Computed values

monoclinic Co10Pt5Ni (space group Pm) / PET-OMat-S (machine-learned potential) / G_VRH: 80.27 GPa / polycrystalline Young's modulus (Hill): 207.1 GPa
trigonal CoPdNi (space group P3m1) / MACE-MPA-0 (machine-learned potential) / G_VRH: 87.51 GPa / polycrystalline Young's modulus (Hill): 227.3 GPa / elastic modulus C11: 319.7 GPa / elastic modulus C12: 139.2 GPa / elastic modulus C13: 105.8 GPa / elastic modulus C33: 351.6 GPa
tetragonal CoRuSi2 (space group P4mm) / PET-OMat-S (machine-learned potential) / G_VRH: 75.28 GPa / polycrystalline Young's modulus (Hill): 200.4 GPa / Poisson's ratio (Voigt–Reuss–Hill average): 0.331 / longitudinal wave velocity of the polycrystalline aggregate: 6.415 km s⁻¹ / polycrystalline transverse sound velocity: 3.225 km s⁻¹ / elastic Debye temperature θD: 465.2 K
tetragonal LaSc2S4Br (space group P4/mmm) / DFT (r2SCAN) / G_VRH: 16.81 GPa / polycrystalline Young's modulus (Hill): 45.91 GPa / elastic modulus C11: 92.87 GPa / elastic modulus C12: 60.28 GPa / elastic modulus C13: 34.41 GPa
Mg3ZnSi2O8 (space group R-3m) / MACE-MPA-0 (machine-learned potential) / G_VRH: 99.01 GPa / polycrystalline Young's modulus (Hill): 247.4 GPa / elastic modulus C11: 295.9 GPa / elastic modulus C12: 102.5 GPa / elastic modulus C13: 90.00 GPa / elastic modulus C33: 325.2 GPa
triclinic In5NP3As (space group P1), ordered variant in P1 / PET-OMat-S (machine-learned potential) / G_VRH: 31.53 GPa / polycrystalline Young's modulus (Hill): 80.80 GPa / Γ-point frequency of the computational cell's topmost phonon branch: 467.4 cm^-1 / relative energy E_rel (reference: Cm ordering): -1.222 meV per atom
HfNb5N6 (space group R32) / PET-MAD-S 1.6 (machine-learned potential) / G_VRH: 181.1 GPa / polycrystalline Young's modulus (Hill): 431.7 GPa / elastic modulus C11: 473.9 GPa / elastic modulus C12: 150.7 GPa / elastic modulus C13: 73.00 GPa / elastic modulus C33: 560.2 GPa
orthorhombic Fe3PdPt3Ni5 (space group Pmmm) / EAM (force field) (remark: doubtful: it relaxed to a cell whose proportions differ from the given one's by over 8%) / G_VRH: 48.06 GPa / polycrystalline Young's modulus (Hill): 132.2 GPa / Poisson's ratio (Voigt–Reuss–Hill average): 0.375 / longitudinal wave velocity of the polycrystalline aggregate: 4.276 km s⁻¹ / polycrystalline transverse sound velocity: 1.911 km s⁻¹ / elastic Debye temperature θD: 279.4 K
orthorhombic MgZnSiO4 (space group I2_12_12_1) / rigid-ion Morse (force field) / G_VRH: 38.27 GPa / polycrystalline Young's modulus (Hill): 104.6 GPa / Poisson's ratio (Voigt–Reuss–Hill average): 0.366 / longitudinal wave velocity of the polycrystalline aggregate: 6.941 km s⁻¹ / polycrystalline transverse sound velocity: 3.190 km s⁻¹ / elastic Debye temperature θD: 474.6 K
YSc2GaN4 (space group R3m) / PET-MAD-S 1.6+D3(BJ) (machine-learned potential) / G_VRH: 113.9 GPa / polycrystalline Young's modulus (Hill): 286.1 GPa / elastic modulus C11: 375.4 GPa / elastic modulus C12: 126.9 GPa / elastic modulus C13: 88.92 GPa / elastic modulus C33: 397.9 GPa
trigonal SiH (space group P-3m1) / rev-vdW-DF2 / G_VRH: 19.65 GPa / polycrystalline Young's modulus (Hill): 46.62 GPa / elastic modulus C11: 115.3 GPa / elastic modulus C12: 29.98 GPa / elastic modulus C13: 6.45 GPa
orthorhombic Ga4BiAs2Sb (space group Pmm2) / PET-OMat-S (machine-learned potential) / G_VRH: 29.12 GPa / polycrystalline Young's modulus (Hill): 72.18 GPa / Poisson's ratio (Voigt–Reuss–Hill average): 0.239 / longitudinal wave velocity of the polycrystalline aggregate: 3.863 km s⁻¹ / polycrystalline transverse sound velocity: 2.261 km s⁻¹ / elastic Debye temperature θD: 246.8 K
orthorhombic FeCoPdAu (space group Pmmm) / SevenNet-0 (machine-learned potential) / G_VRH: 43.83 GPa / polycrystalline Young's modulus (Hill): 120.5 GPa / Poisson's ratio (Voigt–Reuss–Hill average): 0.374 / longitudinal wave velocity of the polycrystalline aggregate: 4.231 km s⁻¹ / polycrystalline transverse sound velocity: 1.896 km s⁻¹ / elastic Debye temperature θD: 262.7 K
trigonal ZrSn3S4Se4 (space group P3m1) / PET-MAD-S 1.6+D3(BJ) (machine-learned potential) / G_VRH: 22.88 GPa / polycrystalline Young's modulus (Hill): 57.30 GPa / elastic modulus C11: 117.3 GPa / elastic modulus C12: 36.22 GPa / elastic modulus C13: 12.05 GPa / elastic modulus C33: 42.58 GPa
tetragonal RuRhAl2 (space group P4/mmm) / PET-OMat-S (machine-learned potential) / G_VRH: 106.9 GPa / polycrystalline Young's modulus (Hill): 270.4 GPa / elastic modulus C11: 324.0 GPa / elastic modulus C12: 121.2 GPa / elastic modulus C13: 126.3 GPa / elastic modulus C33: 331.8 GPa
cubic TiP (space group Fm-3m) / PET-MAD-S 1.6 (machine-learned potential) / G_VRH: 74.96 GPa / polycrystalline Young's modulus (Hill): 187.6 GPa / elastic modulus C11: 314.8 GPa / elastic modulus C12: 31.30 GPa / elastic modulus C44: 47.51 GPa / Poisson's ratio (Voigt–Reuss–Hill average): 0.251